crystal & symmetry & system & method & result \\
\hline
Co$_6$FeNi$_2$ & - & (001)-oriented film, ca. 10 Å thick, in the ordered crystal's own setting, outermost Co sites occupied by Mn & HSE06 hybrid DFT & net magnetic moment 2.2 μB/atom \\
trigonal NiO$_6$SrTe & No. 149 & neutral hydrogen interstitial, 27 atoms/cell & r2SCANh & computed widest gap near the Fermi level 1.954 eV; computed gap between filled and empty levels 1.954 eV; net spin moment of the cell 1 μB; largest spin moment on one atom 0.915 μB \\
triclinic CsS$_2$SeTi & No. 2 & (110) face, d$_{slab}$ = 3.4 Å & DFT-LDA & electron affinity 3.3 eV \\
orthorhombic AuBa$_3$Ga & No. 69 & neutral missing barium atom (4-fold site), pure-element reservoirs, 30-atom supercell & PET-OMAD-S (machine-learned potential) & formation energy 1.1 eV \\